Simulation summary

amorphous multicomponent oxide with In, Ga and Zn cations in a mole ratio of 1:1:2, O atom (bonded to 1 Ga and 2 Zn; 3.17 Å from the defect) at an O vacancy holding two H (charge 0; as two H on metals; the missing O was bonded to 1 Ga and 2 Zn; nearest metals Ga at 1.9 Å, Zn at 1.9 Å, Zn at 2.1 Å, Zn at 3.1 Å and Ga at 3.3 Å); LAK on r2SCAN geometries (remark: such values missed their lab check; a learned potential made the glass); quadrupole coupling C_Q of ¹⁷O 4.29 MHz
an O vacancy in amorphous In-Ga oxide (In:Ga = 3:1), mean over 7 sites with 3 In + 1 Ga around the O site; HSE (remark: a learned potential made the glass; not checked against measurements); lowest single-hop barrier (charge +2, the vacancy moves) 0.43 eV
MoTe2 (2H polytype, P63/mmc) containing 2.6×10²⁰ I atoms per cm³ on 1% of its Te lattice sites, bulk layered crystal, periodic array of neutral dopants, at the undoped r2SCAN+rVV10 lattice, no spin-orbit coupling; TASK on r2SCAN+rVV10 geometries (remark: not checked against measurements; the sampled k-points may miss some valleys); Fermi level above the conduction band edge (undoped host with as many electrons in jellium) 0.048 eV
AlSb (aluminum antimonide) (space group No. 216), lattice Sb atom given an initial recoil energy, bonded to 4 Al, 144-atom cell at 0 K, kicked about 3° off [-1-1-1], 3° from pointing at a bonded neighbour, on a line that passes 0.1 Å from the Al atom 2.7 Å ahead, one trajectory after a recoil of 10.9 eV; RPBE on r2SCAN geometries (remark: not checked against measurements); energy stored in the relaxed damage 3.88 eV
Me-amd adsorbed on Ru(10-15) precovered with 3.0 O per nm², 1.35 nm² cell, Me-amd: N,N'-dimethylacetamidinate; optB88-vdW//rev-vdW-DF2 (remark: the same calculation in rev-vdW-DF2 missed its lab check on clean surfaces); formation energy (against CH4(g), NH3(g) and H2(g)) 2.16 eV; change in adsorption energy from the clean surface (positive if weaker) 0.34 eV
amorphous In-Zn mixed oxide with a molar In-to-Zn ratio of 1:2, O atom (bonded to 1 In and 3 Zn; 2.84 Å from the defect) at interstitial H (charge -1; as a hydroxyl; nearest metals Zn at 2.3 Å, In at 2.4 Å, Zn at 2.5 Å, Zn at 2.6 Å and In at 3.1 Å); r²SCAN (remark: not checked against measurements; a learned potential made the glass; it may ionize in a larger cell; metals trap two of the electrons, and in HSE06 such forms are almost never as stable as charge +1; includes a lasting rearrangement of the glass; without the cell's charged background, about 0.2 eV higher per unit of positive charge; with the core hole its sign may differ); initial-state O 1s binding-energy shift (relative to its element's mean in the defect-free film) 0.10 eV; initial-state O 1s binding-energy shift (relative to the same atom without the defect) 0.00 eV
HCl-mediated splitting of the Y–O bond in the Y(OH)2(H2O)-OSi(OH)3 cluster model of yttrium silicate in aqueous media, 3 further explicit waters, etchant at 1 mol/L, its parts already together, a path on which the metal first binds the new group; ωB97M-V/C-PCM//B3LYP-D4 (remark: this method missed its lab check; the metal has fewer neighbors than in many solids, so may react far more easily than its film; the metal may hold too few waters; ωB97M-V's barriers on metals are below measured ones; forms with a further bridge, which can be much lower, were left out); Gibbs energy barrier at 25 °C (largest rise from the reactants or any minimum reached first) 36.7 kJ/mol; log10 of the Eyring rate per bond in s⁻¹ (25 °C, 1 mol/L of preassociated etchant) 6.4
amorphous SiO2 surface with 4.1 OH groups per nm², band of the O-H stretch of OH bonded to Si (2 modes per cell) at the reacting site before the step O-H* + Si(nPr)(OMe)3 → O-Si(OMe)3* + C3H8, 1.5 nm² cell; GGA-PBEsol (remark: not checked against measurements; one small patch, and a learned potential made the glass); infrared intensity (per cell, field normal to the surface) 67 km/mol
orthorhombic Hf0.5Zr0.5O2(100) on amorphous SiO2, Si atom (bonded to 3 O at 1.63 Å and 1 Si at 2.39 Å; 1.4 Å from the defect's centre; 3.3 Å into the amorphous SiO2 from the interface) at an O vacancy (charge 0; 3.0 Å into the amorphous SiO2 from the interface) in a stack; r2SCAN ΔSCF on HSE06 geometries (remark: atoms' shifts narrowly missed their lab check; one small model of the interface; the alloy is an ordered stand-in; the frozen core made Si's shifts 12% too large in test molecules); core-level Si 2p binding-energy shift (relative to the same atom without the defect) -0.76 eV
amorphous multicomponent oxide with In, Ga and Zn cations in a mole ratio of 2:1:2, O atom (bonded to 2 In and 1 Zn; 3.89 Å from the defect) at two interstitial H from a split H2 (charge 0; as one H on metal and a hydroxyl; the metals nearest to either H are In at 1.9 Å, Zn at 2.4 Å, Zn at 2.4 Å, Zn at 2.5 Å and Zn at 2.5 Å); r²SCAN (remark: not checked against measurements; a learned potential made the glass; with the core hole its sign may differ); initial-state O 1s binding-energy shift (relative to its element's mean in the defect-free film) -0.46 eV; initial-state O 1s binding-energy shift (relative to the same atom without the defect) 0.09 eV
gas-phase dissociative ionization e⁻ + RuH(hfac)(CO)2 → RuH(CO)2⁺ + hfac + 2 e⁻, hfac: hexafluoroacetylacetonato; r2SCAN-D4//ωB97X-D3(BJ) (remark: not checked against measurements); thermochemical threshold energy at 0 K 12.36 eV
amorphous Ga-Zn mixed oxide with a molar Ga-to-Zn ratio of 2:1, O atom (bonded to 3 Ga; 2.44 Å from the defect) at an O vacancy (charge 0; the missing O was bonded to 2 Ga and 1 Zn; nearest metals Ga at 1.4 Å, Zn at 1.7 Å, Ga at 1.8 Å, Zn at 3.3 Å and Ga at 3.5 Å); LAK on r2SCAN geometries (remark: such values missed their lab check; a learned potential made the glass); quadrupole coupling C_Q of ¹⁷O -5.12 MHz
bare AlN(10-10), band of the antisymmetric N-C stretch of CH3 bonded to N (mixed with the rock of CH3 bonded to N; the 3rd highest in wavenumber of 3 such; 2 modes per cell) at the reacting site after the step Hf(NMe2)4 → Hf(NMe2)3* + NMe2*, 0.9 nm² cell; GGA-PBEsol (remark: the product may have lower forms); mean length of the stretching bonds 1.468 Å
hydroxylated m-ZrO2(-111) (4.5 μ-OH per nm²), band of the bend of OH bonded to Hf and Zr (mixed with the Hf-O stretch of O bonded to Hf and Zr; bend of OH bonded to Zr; the 2nd highest in wavenumber of 3 such; one mode per cell) at the reacting site after the step O-HfCl3* + H2O → O-HfCl2(OH)* + HCl (earlier: HfCl4 binds at O-H and loses Cl as HCl), 1.3 nm² cell; rev-vdW-DF2 (remark: such values missed their lab check in r2SCAN+rVV10; the product may have lower forms); harmonic wavenumber 720 cm-1
the reaction Ir(CH2CHCHCH2)(Cp)* + O* → Ir(CH2CHCHCH2)* + cyclo[CH(O)CHCHCHCH]* on Ir(100); optB88-vdW//rev-vdW-DF2 (remark: the same calculation in rev-vdW-DF2 missed its lab check; the path may rise further; only an estimate, as no saddle converged); activation barrier from the separately adsorbed reactants 0.33 eV
La2Si2O7 in the amorphous state, reaction Si-O + NH3 → Si-NH2 + H-O of one molecule with one Si-O bond, at one 1.61 Å bond picked as typical, with the attacked Si bonded to 4 O, and the leaving O to 1 Si and 2 La at angles of 95° and 139° to the bond; r2SCAN+rVV10 (remark: this method missed its lab check on reaction energies; a learned potential made the glass; other bonds change too; the search is unsure in glasses with a metal; the attacked bond doesn't fully break); free energy of reaction (each gas at 1 bar, 25 °C) 1.37 eV; free energy of reaction (each gas at 1 bar, 400 °C) 2.02 eV; free energy of reaction (each gas at 1 bar, 900 °C) 2.84 eV